Calculated properties

When Au3CsO2 in P-3m1, no. 164 is calculated with PBEsol+U (remark: doubtful: it relaxed to a cell whose proportions differ from the given one's by over 8%), the orientationally averaged effective hole mass (harmonic average) is 0.486 m_e, the Hill shear modulus is 7.06 GPa, the Hill-averaged Young's modulus is 18.61 GPa, the single-crystal elastic constant C11 is 42.06 GPa and the single-crystal elastic constant C12 is 22.63 GPa. When CsF4LiZn in P4/mmm, no. 123 (2 GPa) is calculated with mBJ, the orientationally averaged effective hole mass (harmonic average) is 2.132 m_e. When Li2S4SnSr in I-42m, no. 121 is calculated with GGA-PBE, the orientationally averaged effective hole mass (harmonic average) is 0.800 m_e. When BST50 in Fm-3m, no. 225 ((001) biaxial strain, ε = -1.2%) is calculated with GGA-PBE (remark: doubtful), the orientationally averaged effective hole mass (harmonic average) is 1.163 m_e. When Ge2N4Si in Cc, no. 9 ((010) biaxial strain, ε = -4.5%) is calculated with GGA-PBE (remark: doubtful), the orientationally averaged effective hole mass (harmonic average) is 1.161 m_e. We ran GGA-PBE on caesium selenide in P6_3/mmc, no. 194 (0.5 GPa) (remark: doubtful) and found that its orientationally averaged effective hole mass (harmonic average) is 0.919 m_e. When Ge2O6SiZr in P4/mmm, no. 123 is calculated with GGA-PBE (remark: doubtful), the orientationally averaged effective hole mass (harmonic average) is 1.512 m_e. When Al2InN6Y3 in P3m1, no. 156 is calculated with GGA-PBE, the orientationally averaged effective hole mass (harmonic average) is 0.808 m_e. We ran GGA-PBEsol on HfSi4C5 in P3m1 and found that its orientationally averaged effective hole mass (harmonic average) is 0.785 m_e. When Ga2SeS in P63mc is calculated with revPBE+D3, the orientationally averaged effective hole mass (harmonic average) is 0.317 m_e. We ran r2SCAN+D3(BJ) on B5GaN6 in P-62m, no. 189 ((11-20) biaxial strain, ε = -0.8%) and found that its orientationally averaged effective hole mass (harmonic average) is 0.945 m_e, its energy difference ΔE with respect to the unstrained lattice is 1.646 meV/atom and its average in-plane stress (σ_xx + σ_yy)/2 (tensile > 0) is -3.130 GPa. We ran GGA-PBE on GeO6Si2 in C2, no. 5 (-1.6% [001] uniaxial strain) (remark: doubtful) and found that its orientationally averaged effective hole mass (harmonic average) is 3.382 m_e. We ran GGA-PBEsol on AlCdInO4 in R3m, no. 160 and found that its orientationally averaged effective hole mass (harmonic average) is 2.610 m_e, its Hill shear modulus is 38.63 GPa, its Hill-averaged Young's modulus is 107.3 GPa, its single-crystal elastic constant C11 is 216.3 GPa and its single-crystal elastic constant C12 is 119.9 GPa. We ran r2SCAN+D3(BJ) on CdMgO4Zn2 in Amm2, no. 38 (under uniaxial strain of +1.5% in the [010] direction, other dimensions fixed) and found that its orientationally averaged effective hole mass (harmonic average) is 0.673 m_e, its energy difference ΔE with respect to the unstrained lattice is 1.208 meV/atom and its uniaxial tensile stress (negative in compression) is 2.354 GPa. We ran GGA-PBEsol on Pb5S3Te2 in R-3m, no. 166 (under biaxial strain of +1.6% in the (0001) plane, other dimensions fixed) and found that its orientationally averaged effective hole mass (harmonic average) is 0.128 m_e, its energy difference ΔE with respect to the unstrained lattice is 5.116 meV/atom and its average in-plane stress (σ_xx + σ_yy)/2 (tensile > 0) is 1.782 GPa. When Cu3In2AlO6 in P-3m1 (+1% biaxial strain in the (10-10) plane) is calculated with GGA-PBE (remark: doubtful: the gap is so narrow that the bands may be inverted), the orientationally averaged effective hole mass (harmonic average) is 1.223 m_e.